Computed values

## Na4PuO4(OH)3·2H2O (P-1)
r2SCAN results
magnetization M: 0.05 μB per atom

## AmK5O5 (C2/m)
r2SCAN results
magnetization M: 0.00 μB per atom

## Co5ScP3 (Pnma)
r2SCAN results
magnetization M: 0.00 μB per atom

## CsEuN3H6 (C2/c)
r2SCAN results
magnetization M: 0.63 μB per atom

## Ba2PuO10As2 (C2/m)
r²SCAN+U results
magnetization M: 0.13 μB per atom

## VSn2 (P6222)
r2SCAN results
magnetization M: 0.00 μB per atom

## ZrMn6Ga2Sn4 (P6/mmm)
r2SCAN results
magnetization M: 0.00 μB per atom

## FeY2LiO6 (R-3)
r²SCAN+U results
magnetization M: 0.00 μB per atom

## Co3La8 (R-3)
r2SCAN results
magnetization M: 0.06 μB per atom

## ZnCo2YGe2 (P-3m1)
r2SCAN results
magnetization M: 0.00 μB per atom

## V2MgO4 (P1)
r²SCAN+U results
magnetization M: 0.19 μB per atom

## UNiBa2O6 (Fm-3m)
r²SCAN+U results
magnetization M: 0.20 μB per atom

## NiLa3Ge3 (C2/m)
r2SCAN results
magnetization M: 0.15 μB per atom

## GaFeLiF6 (P4_2nm)
r²SCAN+U results
magnetization M: 0.00 μB per atom

## Sn2MnCuTe5 (Cmc2_1)
r²SCAN+rVV10 results
magnetization M: 0.34 μB per atom

## ordered Ba0.6Ca0.4 (Cmcm)
r2SCAN results
magnetization M: 0.02 μB per atom

## CoLa6I10 (P-1)
r²SCAN+rVV10 results
magnetization M: 0.00 μB per atom

## Gd3CeS4 (C2/m)
r2SCAN results
magnetization M: 0.74 μB per atom

## C17H16ClCuN3O2 (P2_1)
r²SCAN+rVV10 results
magnetization M: 0.03 μB per atom

## ZnCaRbF6 (Imma)
r2SCAN results
magnetization M: 0.00 μB per atom

## KCuMnTe3 (P21/m)
r²SCAN+rVV10 results
magnetization M: 0.54 μB per atom

## Mn4WSc (F-43m)
r2SCAN results
magnetization M: 0.00 μB per atom

## VMn3Na3Se8 (R-3m)
r2SCAN results
magnetization M: 0.87 μB per atom

## CdMnCrS4 (Imma)
r2SCAN results
magnetization M: 1.00 μB per atom

## PtGdGe2 (Immm)
r2SCAN results
magnetization M: 0.00 μB per atom

## NbTa6Ti (Amm2)
r2SCAN results
magnetization M: 0.00 μB per atom

## AuCu2Ti3 (P4mm)
r2SCAN results
magnetization M: 0.00 μB per atom

## ZnIr2Ba2 (Immm)
r2SCAN results
magnetization M: 0.00 μB per atom

## Mn2BiCsI8 (R-3)
r²SCAN+U+rVV10 results
magnetization M: 0.00 μB per atom

## Ca2PbNpO6 (R3)
r²SCAN+U results
magnetization M: 0.00 μB per atom

## MnZr6Sb2 (P-62m)
r2SCAN results
magnetization M: 0.00 μB per atom

## NpCeRb2S4 (P2/m)
r²SCAN+rVV10 results
magnetization M: 0.00 μB per atom